{"formula": "orthorhombic ZrNiGe(100) surface", "sg": "Pnma, orthorhombic", "case": "film 6.5 angstroms in thickness", "xc": "LDA", "calculated energy gap [eV]": 0.0}
{"formula": "CrFeCo2", "sg": "P4/mmm", "case": "neutral Fe vacancy, 32-atom cell", "xc": "PBEsol+DMFT", "remark": "doubtful: the result may owe much to the strain of another method's geometry", "maximum PM-phase persistent d-shell moment [μ_B]": 2.404, "max. instantaneous d moment [μ_B]": 2.804}
{"formula": "tetragonal Ti3Cu(110) surface", "sg": "P4/mmm, tetragonal", "case": "film 8.1 angstroms in thickness", "xc": "SOGGA", "vacuum work function [eV]": 4.0}
{"formula": "cubic LaYNiCu(110) surface", "sg": "F-43m, cubic", "case": "film 7.3 angstroms in thickness", "xc": "PBEsol", "electronic density of states near the Fermi level (within about 0.2 eV) [states/eV per atom]": 0.894}
{"formula": "trigonal Na2BaMgP2O8", "sg": "P-3, trigonal", "case": "point defect N_O (5-fold site), 1/24 substitution", "xc": "vdW-DF-C09", "net spin magnetisation per cell [μ_B]": 1, "largest on-site spin moment [μ_B]": 0.762}
{"formula": "orthorhombic NiSn2", "sg": "Pnma, orthorhombic", "xc": "OFR2", "remark": "doubtful: it includes the strain energy of another functional's geometry", "E_f [eV/atom]": -0.1}
{"formula": "Nb6FeRh", "sg": "Pm-3", "case": "neutral Fe-on-Rh antisite, 32-atom cell, from the pure elements", "xc": "PBEsol", "formation enthalpy [eV]": 0.9}
{"formula": "hexagonal Au9Ga2Bi", "sg": "P6/mmm, hexagonal", "case": "point defect Cd_Ga, 1/6 substitution", "xc": "r²SCAN+D3(BJ)-ATM", "remark": "doubtful", "ΔE_sub [eV]": 0.4}
{"formula": "tetragonal HfTi4NbN6", "sg": "P4mm, tetragonal", "case": "point defect Pb_Hf, 1/4 substitution", "xc": "PBEsol", "electronic density of states near the Fermi level (within about 0.4 eV) [states/eV per atom]": 0.352}
{"formula": "monoclinic BaSrTiSe4", "sg": "P2_1/m, monoclinic", "case": "point defect Nb_Ti, 1/4 substitution", "xc": "ωB97X", "remark": "doubtful", "calculated maximum gap around the Fermi energy [eV]": 6.414}
{"formula": "tetragonal Co2AuTe4", "sg": "I4_1/amd, tetragonal", "case": "point defect Se_Te, 1/16 substitution", "xc": "r²SCAN+SOC", "remark": "doubtful: it includes the strain energy of another functional's geometry", "ΔE_sub [eV]": -0.1}
{"formula": "RbAuO", "sg": "I4/mmm", "xc": "MACE-MPA-0 (machine-learned potential)", "stiffness matrix element C44 [GPa]": 6.75, "VRH Poisson's ratio": 0.323, "longitudinal wave velocity of the polycrystalline aggregate [km/s]": 2.597, "polycrystalline transverse sound velocity [km/s]": 1.328, "Debye temperature Θ_D from the average sound velocity [K]": 150.8}